DFT results

Calculations on Bi2Ir2O7 (Fd-3m) (+1.6% uniaxial strain along [111]) with optB88-vdW yield an electronic DOS in a window of about ±0.4 eV centered on the Fermi energy of 0.352 states/eV per atom.
With r2SCAN, we obtain for BCo<sub>2</sub>Fe (Pnma) (+2.4% biaxial strain parallel to (010)) an electronic DOS in a window of about ±0.4 eV centered on the Fermi energy of 0.676 states/eV per atom, a spin polarization near the Fermi level of -57.32 %, a largest single-site spin moment (m<sub>max</sub>) of 2.926 Bohr magnetons, an E(ε) − E(0) of 11.29 meV per atom and an average in-plane stress (σ<sub>xx</sub> + σ<sub>yy</sub>)/2 (tensile > 0) of 7.724 GPa.
Calculations on Mo2RuNiSi2 (F-43m) with PBEsol yield an electronic DOS in a window of about ±0.4 eV centered on the Fermi energy of 0.916 states/eV per atom, a spin polarization near the Fermi level of 4.55 % and a largest single-site spin moment (m<sub>max</sub>) of 0.287 Bohr magnetons.
Calculations on Ag<sub>3</sub>Cd<sub>6</sub>SrZn (Amm2) (under an applied pressure of 6 GPa) with PBEsol yield an electronic DOS in a window of about ±0.4 eV centered on the Fermi energy of 0.380 states/eV per atom.
With GAM, we obtain for Nb2SnReSe8 (No. 8) an electronic DOS in a window of about ±0.4 eV centered on the Fermi energy of 0.385 states/eV per atom.
Calculations on Nb<sub>11</sub>Ta (Cmmm) (under an applied pressure of 3 GPa) with OFR2 yield an electronic DOS in a window of about ±0.4 eV centered on the Fermi energy of 1.415 states/eV per atom.
With PBEsol, we obtain for Sn<sub>2</sub>W (Fddd) an electronic DOS in a window of about ±0.4 eV centered on the Fermi energy of 0.452 states/eV per atom, a Hill shear modulus of 80.21 GPa, a Young's modulus E in the Hill approximation of 201.9 GPa, a ν (Hill average) of 0.259, a longitudinal sound velocity v<sub>l</sub> (polycrystalline) of 4.655 km/s and a S-wave velocity of the polycrystalline material of 2.655 km/s.
With LDA, we obtain for In<sub>6</sub>S<sub>2</sub>Te<sub>7</sub> (C2/m) (remark: doubtful: it relaxed to a cell whose proportions differ from the given one's by over 8%) an electronic DOS in a window of about ±0.4 eV centered on the Fermi energy of 0.320 states/eV per atom.